Calculated properties

Task: estimate the HSE result for Ca on Ga's site next to F on O's site in beta-Ga2O3 (space group C2/m) (charge +1, spin 1/2, on the O site with 3 Ga at a mean 1.91 Å and the Ga site with 6 O at a mean 2.00 Å, about C1 symmetry, nucleus: Ca with 5 O at 2.13 to 2.31 Å and 1 F at 2.24 Å, part of the defect, 2.31 Å from the atom with the most spin) (remark: the isotropic part lacks core polarization).
Answer: isotropic ⁴³Ca hyperfine coupling a 2.21 MHz and axial ⁴³Ca hyperfine coupling b (A∥ = a + 2b) -0.48 MHz

Task: estimate the HSE result for the Ge–Ca complex (Ge_Y–Ca_Y) in cubic Y2O3 (space group Ia-3, #206) (charge +1, spin 1/2, on the Y site with 6 O at a mean 2.28 Å and the Y site with 6 O at a mean 2.28 Å, about C1 symmetry, nucleus: Ca with 6 O at 2.32 to 2.60 Å, part of the defect, 2.38 Å from the atom with the most spin) (remark: the isotropic part lacks core polarization).
Answer: isotropic ⁴³Ca hyperfine coupling a 2.70 MHz and axial ⁴³Ca hyperfine coupling b (A∥ = a + 2b) -0.11 MHz

Q: What does PBEsol on HSE06 geometries give for the Ca–Ca complex (Ca_Al–Ca_Al) in alpha-Al2O3 (space group R-3c, #167) (charge -1, spin 1/2, about C1 symmetry, nucleus: Ca with 6 O at 2.05 to 2.40 Å, part of the defect, 2.22 Å from the atom with the most spin) (remark: the isotropic part lacks core polarization)?
A: The isotropic ⁴³Ca hyperfine coupling a is 3.05 MHz and the axial ⁴³Ca hyperfine coupling b (A∥ = a + 2b) is -0.76 MHz.

Q: What does HSE give for the Mg–Ca complex (Mg_Ga–Ca_Ga) in hexagonal GaN (charge -1, spin 1/2, about Cs symmetry, nucleus: Ca with 4 N at 2.21 to 2.26 Å, part of the defect, 2.23 Å from the atom with the most spin) (remark: the isotropic part lacks core polarization)?
A: The isotropic ⁴³Ca hyperfine coupling a is -22.6 MHz and the axial ⁴³Ca hyperfine coupling b (A∥ = a + 2b) is -7.38 MHz.

Q: What does DD-PBE0 on HSE06 geometries give for Ca on Al's site next to Ga on Al's site in wurtzite AlN (space group P63mc) (charge 0, spin 1/2, about C1 symmetry, nucleus: Ca with 5 N at 2.18 to 2.92 Å, part of the defect, 2.22 Å from the atom with the most spin) (remark: the isotropic part lacks core polarization)?
A: The isotropic ⁴³Ca hyperfine coupling a is -13.5 MHz and the axial ⁴³Ca hyperfine coupling b (A∥ = a + 2b) is -8.00 MHz.